Simulation summary

Formula; System; Theory; Remark; Result
bare Ru(0001); adsorbed product of the step WF6 → WF5* + F*, coverage 0.99 per nm²; r2SCAN on r2SCAN+rVV10 geometries; the product may have lower forms; work function with the adsorbate 5.58 eV
amorphous In-Ga-Zn-O (In:Ga:Zn = 1:1:4); "O atom (bonded to 2 In and 2 Zn; 3.70 Å from the defect) at interstitial H (charge -1; as a hydroxyl; nearest metals Zn at 2.4 Å, Zn at 2.5 Å, Ga at 2.5 Å, Ga at 2.8 Å and In at 3.2 Å)"; r2SCAN; "such values missed their lab check; a learned potential made the glass; it may ionize in a larger cell; metals trap two of the electrons, and in HSE06 such forms are almost never as stable as charge +1; includes a lasting rearrangement of the glass; the sign means little, as η is near 1"; "quadrupole coupling C_Q of ¹⁷O -2.43 MHz; field-gradient asymmetry η 0.97"